DFT results

- Si–Si scission by 2 HF(aq) in Si(SiH3)F2-SiH3 (Si cluster model), 3 further explicit waters, etchant at 1 mol/L, its parts already together, associative path: PBE0-D3(BJ)/SMD//B3LYP-D4 (remark: this method missed its lab check; the change with temperature is unreliable) log10 of the Eyring rate per bond in s⁻¹ (80 °C, 1 mol/L of preassociated etchant) -2.4